First-principles data

[GGA-PBEsol] (100)-oriented GeSc2Se2Te2 surface (space group Imm2, #44), d_slab = 8.4 Å: surface formation energy = 0.32 J/m²
[PET-OMat-S (machine-learned potential)] (110)-oriented ordered Cd0.5Zn0.5Te surface (space group I-42d, #122), d_slab = 6.7 Å: surface formation energy = 0.23 J/m²
[GGA-PBE] Zr2CN (space group R-3m), (10-10) surface, 4.7 Å film: surface formation energy = 3.11 J/m²
[PBE+U] geikielite (MgTiO3) (space group R-3, #148), (0001) surface plane, d_slab = 4.6 Å (remark: doubtful: it includes the strain energy of another functional's geometry): surface formation energy = 1.03 J/m²
[CHGNet 0.3.0 (machine-learned potential)] wurtzite CdO (space group P63mc), (11-20) surface, 7.3 Å film: surface formation energy = 0.57 J/m²; vs measured: CdO (Fm-3m): mean surface energy 0.5 J/m² (rough surface enthalpy from heat of dissolution of powder, heat of solution calorimetry)
[PET-MAD-S 1.6 (machine-learned potential)] WC-type NbN (space group P-6m2), (11-20) surface, 7.3 Å film: surface formation energy = 3.31 J/m²
[PET-OMat-S (machine-learned potential)] (110)-oriented InPbTe2 surface (space group P4/mmm, #123), d_slab = 9.5 Å: surface formation energy = 0.17 J/m²
[GGA-PBE] TiCoSi (space group P-62m), (10-10) surface, 20.6 Å film (remark: doubtful: it includes the strain energy of another functional's geometry): surface formation energy = 2.79 J/m²
[GGA-PBEsol] (100)-oriented ordered PdSn0.5Ge0.5 surface (space group Pmn21, #31), d_slab = 3.6 Å (remark: doubtful: it includes the strain energy of another functional's geometry): surface formation energy = 1.10 J/m²
[WC] (001)-oriented InAs surface (space group Pa-3, #205), d_slab = 11.1 Å (remark: doubtful: it includes the strain energy of another functional's geometry): surface formation energy = 0.48 J/m²; vs measured: InAs (F-43m): surface energy 0.43 J/m² (single crystal, (110) face, indentation)
[EAM (force field)] (100)-oriented CoCu surface (space group C2/m, #12), d_slab = 8.1 Å: surface formation energy = 1.71 J/m²
[r2SCAN meta-GGA] Ni3Sn4 (space group C2/m), (001) surface, 10.2 Å film (remark: doubtful: it includes the strain energy of another functional's geometry): surface formation energy = 0.98 J/m²
[SevenNet-0 (machine-learned potential)] (10-10)-oriented Sc2AlN3 surface (space group P-3m1, #164), d_slab = 10.8 Å: surface formation energy = 2.54 J/m²
[SevenNet-0 (machine-learned potential)] (100)-oriented NaAs surface (space group P212121, #19), d_slab = 14.8 Å: surface formation energy = 0.29 J/m²
[GGA-PBEsol] (010)-oriented ordered W0.75Mo0.25 surface (space group Cmmm, #65), d_slab = 8.9 Å (remark: doubtful: it includes the strain energy of another functional's geometry): surface formation energy = 3.43 J/m²
[AM05] ferroelectric LiNbO3 (space group R3c), (11-20) surface, 7.7 Å film (remark: doubtful: it includes the strain energy of another functional's geometry): surface formation energy = 1.17 J/m²